Computed values

CaRuC (space group P4/nmm), P = 4.5 GPa; r2SCAN; density of states within about 0.2 eV of the Fermi level 0.482 states/eV per atom
MoPt2Se4STe (space group Cm); r2SCAN; density of states within about 0.2 eV of the Fermi level 0.319 states/eV per atom
B2 nickel monoaluminide; OFR2; density of states within about 0.2 eV of the Fermi level 0.420 states/eV per atom; mean Fermi velocity 7.212 10⁵ m/s
NbBAsO (space group P4/nmm); PBEsol+SOC; density of states within about 0.2 eV of the Fermi level 0.499 states/eV per atom
TiNb5NiPt (space group Pmm2); HISS+SOC; density of states within about 0.2 eV of the Fermi level 0.530 states/eV per atom
ErFeGa5 (space group P4/mmm); PBEsol; density of states within about 0.2 eV of the Fermi level 1.301 states/eV per atom; spin polarisation near the Fermi level -67.03 %; largest spin moment on one atom 2.536 μB
NbWRuNi5 (space group Pmm2), -1% isotropic strain within the (001) plane; PBEsol; density of states within about 0.2 eV of the Fermi level 1.229 states/eV per atom; energy relative to the unstrained cell 2.428 meV/atom; mean in-plane stress, positive in tension -3.110 GPa
AsSb2Se4 (space group R-3m), on the lattice of AsSb2Te4; HSE06 (remark: doubtful: a control may not isolate what it is meant to, or may not be quite as described); density of states within about 0.2 eV of the Fermi level 0.320 states/eV per atom